Calculated properties

formula, space group, theory, result
LaSiBO5, #144, DFT-r2SCAN, main component Vzz of the EFG tensor at La -17.8 ×10²¹ V/m²; EFG asymmetry parameter η at the La site 0.40; magnitude of CQ(La) 88.7 MHz; highest zero-field quadrupole resonance frequency of the La nuclei 18.7 MHz; main component Vzz of the EFG tensor at Si 4.01 ×10²¹ V/m²; EFG asymmetry parameter η at the Si site 0.95
WFe4Pd, #216, DFT-r2SCAN, main component Vzz of the EFG tensor at W 0.00 ×10²¹ V/m²; main component Vzz of the EFG tensor at Fe -7.09 ×10²¹ V/m²; EFG asymmetry parameter η at the Fe site 0.00; main component Vzz of the EFG tensor at Pd 0.00 ×10²¹ V/m²